Ag6PtF12 (R-3, rhombohedral)
functional: r²SCAN
magnetisation: 0.082 T
spin polarisation at Fermi level: -100 %

Mg2CoV2O8 (Cmce, orthorhombic)
functional: HSE06
calculated band gap: 3.68 eV